InMgSc (space group #194) | DFT-PBEsol | net spin moment 0.0 μ_B/atom
AuRbTe (space group #51) | r²SCAN+rVV10 | theoretical density 6.37 g/cm³ | decomposition energy (negative if stable) -55 meV per atom | cohesive energy 3.10 eV per atom
La4LuS4Cl (space group I4/m) | DFT (r2SCAN) | formation energy from the elements -2.2 eV per atom
TcCoO3 (space group #148) | DFT (r2SCAN) | formation energy from the elements -1.4 eV per atom
Np2Se5 (space group P42/nmc) | DFT (r2SCAN) | net spin moment 1.0 μ_B/atom
PbIn3Sc4 (space group #229) | DFT (r2SCAN) | volume per atom 23 Å3/atom
calcium metatantalate (CaTa2O6) (space group #162) | DFT (r2SCAN) | formation energy from the elements -3.2 eV per atom
CoCrO(PO4) (space group C2/c) | DFT (r2SCAN) | net spin moment 0.0 μ_B/atom
Sr2LaOsO6 (space group P21) | DFT (r2SCAN) | formation energy from the elements -2.7 eV per atom
TaAgCl6 (space group #148) | hybrid DFT (HSE06) | computed E_gap 3.1 eV
CdLaCsTe3 (space group #160) | DFT (r2SCAN) | theoretical density 5.18 g/cm³ | decomposition energy (negative if stable) 52 meV per atom | cohesive energy 3.42 eV per atom [measured: CdLaCsTe3 (orthorhombic, Cmcm): density 5.404 g/cm³ (calculated from X-ray cell)]
MgScGe (space group #62) | DFT (r2SCAN) | maximum on-site magnetic moment 0.21 Bohr magnetons | saturation magnetization 0.09 T | abs(P(EF)) 11 % | energy by which FM order is favored over the best competing order 6 meV per magnetic atom
Ag2ZnHfTe4 (space group P-42m) | r²SCAN+rVV10 | net spin moment 0.0 μ_B/atom
TlCs3TeS (space group #31) | DFT-PBE | formation energy from the elements -0.9 eV per atom
NaBeP (space group F-43m) | LAK | formation energy from the elements -0.2 eV per atom
Ac2NiCrO6 (space group C2/m) | r²SCAN+U | formation energy from the elements -2.9 eV per atom
NeTl2Ca3O4 (space group #166) | r²SCAN+rVV10 | theoretical density 5.79 g/cm³ | decomposition energy (negative if stable) 17 meV per atom | cohesive energy 4.45 eV per atom
MgBaO2 (space group #152) | DFT (r2SCAN) | formation energy from the elements -2.8 eV per atom
Mn3Ag2O8 (space group #5) | r²SCAN+U | net spin moment 0.5 μ_B/atom
CsCr5Se8 (space group C2/m) | DFT (r2SCAN) | theoretical density 5.42 g/cm³ | decomposition energy (negative if stable) -15 meV per atom | cohesive energy 3.71 eV per atom
ordered In0.5Al0.5P (space group #26) | HSEsol | computed minimum direct band gap 2.42 eV | theoretical density 3.76 g/cm³ | decomposition energy (negative if stable) 10 meV per atom [measured: In0.5Al0.5P (alloy, F-43m): smallest direct gap 2.61 eV (film, 6e+17 carriers per cm³, p-type cladding layer in laser structure, photoreflectance)]
BaCo2(PO4)2·H2O (space group #5) | DFT (r2SCAN) | formation energy from the elements -2.1 eV per atom
CuPaAs2 (space group #129) | DFT (r2SCAN) | net spin moment 0.0 μ_B/atom
Mn3O6H2 (space group #8) | r²SCAN+U | volume per atom 9 Å3/atom